Computed values

At the hybrid DFT (HSE06) level, Ca₇CuNb₈F₄₈ (No. 2) shows a calculated band-gap energy of 0.00 eV. According to DFT (r2SCAN), Ta2Mn3Si (P63/mmc) has a B_0 of 202 GPa. According to DFT (r2SCAN), Fe₄Al₃ (No. 12) has a ρ_calc of 5.79 g/cc and an E_coh of 4.34 eV/atom. At the DFT (r2SCAN) level, the (20-3) surface of Sc5O7 (C2/m) shows a work function of 3.39 eV. According to DFT (r2SCAN), Ca₃V₄O₁₃ (No. 15) has an elongation of the Wulff polyhedron of 1.27, a flatness of the Wulff construction of 1.38, a relative area of the most exposed facet family in the Wulff construction of 37 %, a weighted surface energy of the Wulff shape of 0.46 J/m², an E_form (5 nm NP) of -2.828 eV/atom and an ECS sphericity of 0.855. According to r2SCAN+rVV10, the (010) surface of Y3GaO (Cmcm) has a work function of 3.27 eV. At the r2SCAN, against HSE06's band edges level, Li_In in stannite CuZn₂InS₄ shows an ionization energy of the deepest defect level, measured from the nearer band edge of 0.79 eV, a defect luminescence band maximum of 1.12 eV and a classical energy barrier to non-radiative capture at the defect of 2.39 eV. At the DFT (r2SCAN) level, Er₂Rh₂Al (No. 71) shows a volume of 19.4 Å³ per atom. According to DFT (r2SCAN), NaMn₇O₁₂ (No. 204) has a B_0 of 215 GPa. At the TASK level, Ca3Al2N4 (C2/c) shows a calculated E_g,dir^TASK − E_g,fund^TASK of 0.00 eV. At the DFT (r2SCAN) level, beryllium polonide (BePo) (No. 160) (spin polarisation off) shows a volume of 25.4 Å³ per atom. At the QSGW with the vertex level, KZnSb (No. 194) shows a QP energy gap at the vertex-corrected QSGW level of 1.62 eV and a vertex-corrected QSGW direct band gap of 1.62 eV. At the r2SCAN+rVV10 level, Ag2SiTe2Se (Imm2) shows a B_0 of 50 GPa. At the DFT (r2SCAN) level, TaMnIr2 (P4/mmm) shows a signed spin polarisation of the current (majority +, minority −) of 0.00 %, a min. plasma freq. over all directions of 3.53 eV, a largest plasma energy ħω_p along any direction of 5.15 eV, a ρλ of 13.5 10⁻¹⁶ Ω m², a ρ × λ (best axis) of 9.3 10⁻¹⁶ Ω m² and a resistivity–mean free path product along the least favorable axis of 17.5 10⁻¹⁶ Ω m². According to DFT (r2SCAN), CoTiO3 (R-3) (temperature: 300) has a fractional four-phonon contribution to the inverse lifetime of heat-carrying phonons at 300 K from Boltzmann transport theory at the r2SCAN level of 5.6 % and a mean free path above which phonons carry half of the heat at 300 K (Boltzmann transport, r²SCAN) of 49.3 nm. According to hybrid DFT (HSE06), YRuO₃ (No. 62) has a volume of 11.4 Å³ per atom. According to hybrid DFT (HSE06), CaPb₃Se₄ (No. 65) has a calculated band-gap energy of 0.96 eV. According to the study of doping limits (r2SCAN, against HSE06's band edges), Cu₂CdSnTe₃Se (No. 8) has an n-type dopability limit below the conduction-band minimum (CBM) of 0.10 eV and a p-type pinning level E_pin − E_VBM of 0.02 eV. According to an optimally tuned hybrid (PBE-based), ZnBeO₂ (No. 33) has a tuned short-range exact-exchange mixing parameter of 30.8 % and a mean-square spread of the Wannier orbital chosen for optimal tuning of 0.94 Å². According to r2SCAN, against HSE06's band edges, Niᵢ in ZnAl₂GeN₄ (No. 121) has a donor level below the CBM of 1.96 eV and an ionization energy of the deepest defect level, measured from the nearer band edge of 1.96 eV. According to r2SCAN+rVV10, Ce₄Te₃S₄ (No. 5) has a volume of 26.6 Å³ per atom. According to DFT (r2SCAN), MnAu₈ (No. 139) has a maximum on-site magnetic moment of 4.37 μ_B, a J_s of 0.00 T, an absolute spin polarisation at the Fermi level of 0.00 % and an energy advantage of parallel spin alignment over the best alternative arrangement of -19 meV per magnetic atom. At the DFT (r2SCAN) level, LuMgGaS₄ (No. 74) shows a net magnetic moment μ of 0.00 μB per atom. At the DFT (r2SCAN) level, RhPSe (No. 198) shows a volume of 16.5 Å³ per atom.